Calculated properties

OH-terminated α-cristobalite SiO2(101), 4.9 single SiOH/nm², reaction O-SiPh(OMe)2* + H2O → O-SiPh(OH)(OMe)* + MeOH (co-reactant's ligand exchange; following O-H* + SiPh(OMe)3 → O-SiPh(OMe)2* + MeOH; the grafted Si is bonded to one O of the surface), 1.63 nm² slab cell by r²SCAN+rVV10 -> lower bound on the transition state's imaginary frequency 509 cm-1
bare Ru(0001), reaction Ru(EtCp)2 → C14H17Ru* + H* (by C-H scission; Ru(EtCp)2 = bis(ethylcyclopentadienyl)ruthenium) at a full inhibitor layer of diethyl sulfide (bound by Et2S → C2H5S* + C2H5*; 2.5 per nm²), 1.57 nm² cell by optB88-vdW//r²SCAN+rVV10 (remark: not checked against measurements; an unconfirmed saddle; the inhibitors move aside, over an unknown barrier) -> transition-state energy (relative to the separated reactants) 0.52 eV, activation barrier (from the adsorbed state) 1.54 eV, shift of the transition-state energy by the inhibitor (inhibited less uninhibited surface, each at its best site) 2.19 eV